Crystal & Symmetry & Case & Theory & Remark & Result \\
\hline
TaMoN & P4/nmm & - & r2SCAN+SOC & doubtful: it includes the strain energy of another functional's geometry & energy of formation -0.88 eV per atom \\
Rb$_2$PbTe$_2$ & Ibam & In$_{\mathrm{Pb}}$ center, substitution level 1/6 & HLE16 & - & net spin moment of the cell 1.002 μB; largest spin moment on one atom 0.240 μB \\
YSI & Pmmn & sheet, 1 layer & r2SCAN+D3(BJ) & - & electron affinity 3.71 eV \\
NbGaF$_6$ & P312 & Ga$_{\mathrm{i}}$ (q = 0) center, relative to the pure elements, supercell of 24 atoms & HSE06 hybrid DFT & doubtful: it includes the strain energy of another functional's geometry & defect formation energy 1.54 eV \\
WPd3 & I4/mmm & - & EAM (force field) & - & volume 15.7 Å³ per atom \\
C2 Cr1 Nb2 W1 (110) & P4mm, no. 99 & film 6.7 angstroms in thickness & HISS & - & calculated band gap 0.00 eV \\
Mo$_5$B$_2$P & I4/mcm & - & SOGGA11 & - & energy of formation -0.39 eV per atom \\
YScAsSe & R3m & V$_{\mathrm{Y}}$ (q = 0) center, supercell of 52 atoms & optB86b-vdW & - & density of states within about 0.4 eV of the Fermi level 0.421 states/eV per atom \\
Al$_2$TeSe$_4$ & I4/m & - & GGA-PBEsol & doubtful & mean electron mass 0.25 electron masses \\
TiAu2Al & P4/mmm & (110) surface, 6.5 Å film & PBEsol+DMFT & - & largest lasting moment of a d shell in the paramagnet 0.803 μB; largest instantaneous moment of a d shell 1.812 μB; mass enhancement of the quasiparticles 1.538 \\
Fe2Pt & I41/amd & (001) surface, 16.9 Å film & EV93 & doubtful & spin polarisation near the Fermi level -68.51 % \\
Cd$_5$S$_2$Te$_3$ & Imm2 & V$_{\mathrm{Te}}$ (q = 0) center (site 1 of 2), supercell of 30 atoms & HSE06 hybrid DFT & - & calculated widest gap near the Fermi level 1.550 eV; calculated gap between filled and empty levels 1.550 eV \\
ZrS & - & (100)-oriented film, roughly 9 Å in thickness, outermost S sites occupied by Se & r2SCAN meta-GGA & - & density of states within about 0.2 eV of the Fermi level 0.588 states/eV per atom \\
In$_4$Ga$_2$AlP$_7$ & R3m & Al$_{\mathrm{Ga}}$ (q = 0) center (site 1 of 2), supercell of 42 atoms & AM05 & - & calculated widest gap near the Fermi level 0.902 eV; calculated gap between filled and empty levels 0.902 eV \\
SrHfP$_2$ & R3m & (11-20) surface plane, d$_{slab}$ = 5.7 Å & HISS & - & calculated band gap 0.86 eV \\
Bi2Sb2S3Se3 & Pmc21 & sheet, 2 layers & HSE06+D3(BJ) & - & calculated smallest direct gap 1.707 eV \\
MgTiF$_6$ & R-3 & Ga$_{\mathrm{Ti}}$ center, substitution level 1/4 & r2SCAN+D3(BJ)-ATM & doubtful: it includes the strain energy of another functional's geometry & substitution energy 7.98 eV \\
IrRhGe$_4$ & Fddd & Al$_{\mathrm{Ge}}$ center, substitution level 1/16 & DFT-LDA & - & density of states within about 0.4 eV of the Fermi level 0.432 states/eV per atom \\
G-phase MnAl$_{12}$ & - & - & WC & - & density of states within about 0.4 eV of the Fermi level 0.295 states/eV per atom \\
BaCu$_3$InS$_4$ & Ama2 & Zn$_{\mathrm{In}}$ center, substitution level 1/4 & r2SCAN meta-GGA & - & substitution energy 0.09 eV \\
FrAgGeF6 & P312 & neutral Ag interstitial, 27-atom cell, from the pure elements & HSE06 hybrid DFT & doubtful: it includes the strain energy of another functional's geometry & defect formation energy 2.41 eV \\
MgFeBi$_2$O$_6$ & R3 & Sb$_{\mathrm{Bi}}$ center (site 2 of 2), substitution level 1/8 & GGA-PBEsol & doubtful: the cells may differ in a second way, such as a distortion that only some of them made, so their differences needn't come from the stated change & substitution energy 1.44 eV \\
VWMoPd & I4mm & - & r2SCAN meta-GGA & - & volume 14.9 Å³ per atom \\
La$_3$In$_2$ & Immm & - & r2SCAN meta-GGA & - & calculated band gap 0.00 eV \\
Ti$_4$NbCN$_4$ & I4/mmm & (110) surface plane, d$_{slab}$ = 8.5 Å & r2SCAN meta-GGA & - & mean distance to the nearest neighbour 2.037 Å; distance between the film's outermost nuclei 6.829 Å; shortest distance between two atoms 1.937 Å \\
Nb2Fe3Co & R-3m & Ga substituting for Co, 1 in 4 & OFR2 & doubtful: it includes the strain energy of another functional's geometry & substitution energy -0.90 eV \\
LaPdGaAl & R3m & (11-20) surface plane, d$_{slab}$ = 6.4 Å & r2SCAN+SOC & - & surface energy 1.27 J/m² \\
Al$_3$BNAs$_3$ & P1 & - & GGA-PBEsol & doubtful: it relaxed to a cell whose proportions differ from the given one's by over 8% & density of states within about 0.4 eV of the Fermi level 0.106 states/eV per atom \\
Ta7WC4 & Pm & neutral Ta vacancy (site 3 of 7), 24-atom cell, from the pure elements & r2SCAN meta-GGA & - & defect formation energy 5.23 eV \\
RuCoAl & Cmcm & (001) surface plane, d$_{slab}$ = 8.5 Å & DFT-LDA & - & net moment 0.57 μB per atom \\
KTi3O6 & P21/m & - & r2SCAN-L & - & density of states within about 0.4 eV of the Fermi level 0.421 states/eV per atom; spin polarisation near the Fermi level 47.34 %; largest spin moment on one atom 0.443 μB \\
KMgSbCl$_6$ & P312 & - & r2SCAN meta-GGA & - & mean electron mass 1.40 electron masses \\